Computed values

Task: estimate the scalar-relativistic PBE0 result for an isolated pair of neutral Al and Bi atoms (lowest electronic state found, head-on collision, by centre-of-mass energy) (remark: not checked against measurements).
Answer: classical turning point at 300 eV 0.830 Å, classical turning point at 1000 eV 0.584 Å and classical turning point at 3000 eV 0.4042 Å